Calculated properties

Q: What does DFT-PBEsol give for Zr6ZnBi2 (space group P-62m)?
A: The calculated band-gap energy is 0.0 eV.